Calculated properties

Sc2MnPd9 in P4/mmm | r²SCAN | density of states N(E) averaged over approximately E_F ± 0.4 eV: 0.709 states/eV per atom | electron spin polarization in an energy window around E_F: -2.51 % | largest single-site spin moment (m_max): 4.298 Bohr magnetons